We ran SCAN0 on Sb2SnTeSe4 [P1] (remark: doubtful: it includes the strain energy of another functional's geometry) and found that its energy of mixing from Sb2SnSe5 and Sb2SnTe5 in the P1 structure is 8.825 meV/atom.